formula; symmetry; case; functional; remark; result
Ir₃Ni; R3̄m, #166; -; r²SCAN; doubtful; lowest zone-center optical phonon frequency (negative if imaginary) 78.10 1/cm
NaLa2TaO6; P21/c; +2% uniaxial strain along [100]; PBEsol; -; "E_strain 2.597 meV atom⁻¹; σ (uniaxial, tension positive) 3.067 GPa"
Ga₂AlBAs₄; P3m1, #156; -; LDA; doubtful: it includes the strain energy of another functional's geometry; E_f -0.10 eV/atom
Zr₃CuAl₃Ge₂; P6̄2m, #189; -; PET-MAD-S 1.6 (machine-learned potential); -; volume 17.1 Å^3/atom